{"formula": "Mo1 P1", "sg": "P-6m2", "case": "Fe impurity, rich limits from the elemental reference phases or the onset of spontaneous vacancy formation, neglecting secondary compound phases", "xc": "optB86b-vdW on r2SCAN geometries", "remark": "the same calculation in r2SCAN missed its lab check; this route is in doubt", "activation energy for P-vacancy-mediated diffusion at equilibrium under Mo-rich conditions, referenced to the most stable site [eV]": 4.21, "Q (V_P mechanism, equilibrium, P-rich, from the most stable site) [eV]": 8.32}